Calculated properties

Crystal  Symmetry  Theory  Calculated DD-RSH-CAM E_g(min. direct) − E_g(fundamental) [eV]
BaBe2(BO3)2  Fddd  DD-RSH-CAM with spin-orbit coupling  0.15
LiAcTeF2  R-3m  DD-RSH-CAM with spin-orbit coupling  0.19
Ba2BiTaO6  R-3  DD-RSH-CAM with spin-orbit coupling  0.03
NaInTe2  I-42d  DD-RSH-CAM with spin-orbit coupling  0.00
Ag2ZnGeS4  I-42m  DD-RSH-CAM with spin-orbit coupling  0.00
MgSe  P4332  DD-RSH-CAM with spin-orbit coupling  0.00
CaB2S4  I-4  DD-RSH-CAM  0.21
RbHSe  P4/nmm  DD-RSH-CAM with spin-orbit coupling  0.22
ordered ZnTe0.75S0.25  P-43m  DD-RSH-CAM with spin-orbit coupling  0.02
K2P3  Fmmm  DD-RSH-CAM  0.00
CaZn2N2  P-3m1  DD-RSH-CAM with spin-orbit coupling  0.00
CuPN2  I-42d  DD-RSH-CAM with spin-orbit coupling  0.44
Cs3BO3  P63/m  DD-RSH-CAM with spin-orbit coupling  0.00
calcite-type AlBO3  R-3c  DD-RSH-CAM  0.11
InSiSe3  R-3  DD-RSH-CAM with spin-orbit coupling  0.34
KBaNbO4  C2/m  DD-RSH-CAM with spin-orbit coupling  0.08
K4PbO3  P-1  DD-RSH-CAM with spin-orbit coupling  0.07
Ba4CdZnP4  I222  DD-RSH-CAM with spin-orbit coupling  0.12
Ba2SbI  R-3m  DD-RSH-CAM with spin-orbit coupling  0.15
LiBeH3  P-1  DD-RSH-CAM  0.06
Rb2KBiBr6  I4/m  DD-RSH-CAM with spin-orbit coupling  0.00
NaCaLuF6  P3  DD-RSH-CAM with spin-orbit coupling  0.00
LiBaAs  P-6m2  DD-RSH-CAM with spin-orbit coupling  0.00
Sr3SnSe4  Fmm2  DD-RSH-CAM with spin-orbit coupling  0.04